First-principles data

When ordered In$_{0.5}$Al$_{0.5}$Sb (space group P3m1, No. 156) (+2% uniaxial strain along [11-20], other dimensions held) is calculated with PBEsol+D3(BJ), the calculated lowest direct band-gap energy E$_{dir}$ is 0.175 eV.